{"compound": "ZrVN2", "space_group": "P4/mmm", "method": "RPA@PBEsol", "remark": "doubtful: it includes the strain energy of another functional's geometry", "alloy formation enthalpy from the Fm-3m parent compounds ZrN and VN [meV/atom]": 101.3}
{"compound": "Zr3VN4", "space_group": "Pm-3m", "method": "RPA@PBEsol", "remark": "not the ground state; doubtful: it includes the strain energy of another functional's geometry", "alloy formation enthalpy from the Fm-3m parent compounds ZrN and VN [meV/atom]": 45.40}